{"formula": "Ga2Se2Te", "sg": "No. 166", "case": "2D form, 1 layer", "xc": "rev-vdW-DF2", "calculated band gap [eV]": 0.00}